Simulation summary

At the DFT (r2SCAN) level, Ag2TeI4 (I4/m, tetragonal) (+1.6% biaxial strain parallel to (100)) (remark: without LO-TO splitting) shows a highest Γ-point phonon frequency of 131 1/cm.
According to HSE03, SnHfSiGeO7 (P1, triclinic) has a calculated minimum vertical band gap of 3.923 eV.
According to DFT (r2SCAN), RbCuCl2 (P4/nmm, tetragonal) has a conduction-band effective mass of 0.35 mₑ.
According to DFT (r2SCAN), Mg3ZnSe2Te2 (C2, monoclinic) has a mean atomic volume of 28.7 Å³ per atom.
According to DFT (r2SCAN), LiSr2CuO4 (P4/mmm, tetragonal) has a mean atomic volume of 13.1 Å³ per atom.
According to DFT (LDA), Mg2Au4Se3S5 (P1) (remark: doubtful: it includes the strain energy of another functional's geometry) has an energy of mixing ΔE_mix (reference states: MgAu2Se4 and MgAu2S4, both in space group I41/a) of 4.684 meV per atom.
According to hybrid DFT (HSE06), In3AlSbAs3 (Amm2, orthorhombic) has a calculated VBM–CBM gap of 0.59 eV.
At the PET-OMat-S (machine-learned potential) level, Ta2NbW3C3 (P3m1, trigonal) shows a lowest zone-center optical phonon frequency (negative if imaginary) of 48.42 1/cm.
According to DFT-PBEsol, orthorhombic zirconium(IV) molybdate (-2% uniaxial deformation along [001]) (remark: doubtful: the cell isn't fully relaxed) has a calculated VBM–CBM gap of 3.12 eV.
At the M06-SX level, Co3CdN (Pm-3m) shows a maximum local spin moment of 1.459 μ_B.
According to PET-OMat-S+D3(BJ) (machine-learned potential), SbNTe (P21/c, monoclinic) (+3% biaxial (001) strain at constant perpendicular cell length) (remark: doubtful: it relaxed to a cell whose proportions differ from the given one's by over 8%) has an energy relative to the unstrained structure of 2.485 meV per atom and an average in-plane normal stress (+ tensile, − compressive) of 0.352 GPa.
At the DFT (r2SCAN) level, TiSi (titanium monosilicide) (P4/mmm, tetragonal) shows a (ρλ)_ab of 9.788 10⁻¹⁶ Ω m² and a ρ × λ parallel to the c axis of 9.574 10⁻¹⁶ Ω m².